{"formula": "monoclinic LaSbS3", "sg": "P2_1/c, monoclinic", "xc": "DD-r2SCANH with spin-orbit coupling", "minimum direct energy gap less the fundamental gap with the dielectric-dependent hybrid DD-r²SCANH [eV]": 0.25}
{"formula": "tetragonal NbSe4(110)", "sg": "P4/mcc, tetragonal", "xc": "RPBE", "Ead of H using RPBE [eV]": -0.13}
{"formula": "LiTl2As", "sg": "R3m", "xc": "DFT (r2SCAN)", "net spin moment [μB/atom]": 0.0}
{"formula": "orthorhombic erbium monosilicide(010)", "sg": "Pnma, orthorhombic", "xc": "DFT (r2SCAN)", "work function [eV]": 3.5}
{"formula": "orthorhombic Ba3AlAs3", "sg": "Cmce, orthorhombic", "xc": "r2SCAN+rVV10", "net spin moment [μB/atom]": 0.0}
{"formula": "CuAu-type copper indium telluride", "xc": "hybrid DFT (HSE06)", "calculated band gap Eg [eV]": 0.8, "experiment": "CuInTe2 (chalcopyrite, I-42d): band gap 0.95 eV (298 K)"}
{"formula": "Ga2AlN3", "sg": "Imm2", "case": "(010) surface", "xc": "DFT (r2SCAN)", "electron affinity Eea calculated with a semilocal XC functional [eV]": 3.27, "semilocal ionisation potential IP = E_vac − EV [eV]": 6.23}
{"formula": "tetragonal LiCuIn2Te4", "sg": "I-4, tetragonal", "xc": "the study of doping limits (r2SCAN, against HSE06's band edges)", "n-type dopability limit below the conduction-band minimum (CBM) [eV]": 0.38, "p-type doping limit relative to the valence band maximum [eV]": 0.12}